Calculated properties

When a substitutional sodium impurity in C (space group Fd-3m, cubic) (charge q = 0, 2S = 3) is calculated with DFT (r2SCAN) (remark: rough, as a distortion around the defect is nearly unstable), the on-site force constant of Na along the softest direction is 17.7 eV/Å², the middle eigenvalue of the on-site force-constant matrix of Na is 17.7 eV/Å² and the maximum principal value of the onsite force-constant tensor Φii of the sodium atom is 18.7 eV/Å². We ran hybrid DFT (HSE06) on sodium incorporated on the zinc sublattice in ZnInGaO₄ (space group R3m, rhombohedral) (ordered structure, -1 charge state) (remark: its small supercell probably lowers the symmetry) and found that its on-site force constant of Na along the softest direction is 6.5 eV/Å², its middle eigenvalue of the on-site force-constant matrix of Na is 6.7 eV/Å² and its maximum principal value of the onsite force-constant tensor Φii of the sodium atom is 7.8 eV/Å². We ran hybrid DFT (HSE06) on Na on Mg's site in MgO (space group Fm-3m) (charge -1) and found that its direction-independent on-site spring constant k of sodium is 9.7 eV/Å². We ran DFT (r2SCAN) on sodium at an interstitial site in AlN (q = +1) and found that its on-site force constant of Na along the softest direction is 14.3 eV/Å², its middle eigenvalue of the on-site force-constant matrix of Na is 20.0 eV/Å² and its maximum principal value of the onsite force-constant tensor Φii of the sodium atom is 20.0 eV/Å².